{"formula": "Ga2SbP", "sg": "P-4m2", "xc": "PET-OMat-S (machine-learned potential)", "excess enthalpy over a mechanical mixture of F-43m GaSb and F-43m GaP [meV/atom]": 69.26}